{"compound": "BaCu3O4", "space_group": "Cmmm", "system": "+1.2% shear strain between [100] and [001]", "method": "LDA", "mean NN distance [angstrom]": 2.003, "shortest Cu–neighbor distance in the first coordination shell [angstrom]": 1.887, "first-shell Cu bond distance (max.) [angstrom]": 1.926}
{"compound": "HfAl₂CdO₆", "space_group": "P-3m1, #164", "system": "ε_biax = +3% in the (0001) plane, all other strains zero", "method": "PBE", "mean NN distance [angstrom]": 1.949, "shortest Hf–neighbor distance in the first coordination shell [angstrom]": 2.172, "first-shell Hf bond distance (max.) [angstrom]": 2.321}